Simulation summary

Calculations on the Ge_Hf defect in ordered Hf0.5Zr0.5O2 in P-1, triclinic (an ordered alloy) with r²SCAN yield a d_min(Ge–O), q = +2 of 1.84 angstrom, a magnitude of the Ge displacement from its lattice site for defect charge +2 of 0.25 angstrom, a d_min(Ge–O), q = +1 of 1.86 angstrom, a magnitude of the Ge displacement from its lattice site for defect charge +1 of 0.24 angstrom, a d_min(Ge–O), q = 0 of 1.87 angstrom and a magnitude of the Ge displacement from its lattice site for defect charge 0 of 0.23 angstrom.
Calculations on the Ge_Ba defect in rhombohedral TiBaO3 with HSE06 yield a d_min(Ge–O), q = +2 of 1.81 angstrom, a magnitude of the Ge displacement from its lattice site for defect charge +2 of 1.14 angstrom, a d_min(Ge–O), q = 0 of 2.00 angstrom and a magnitude of the Ge displacement from its lattice site for defect charge 0 of 0.79 angstrom.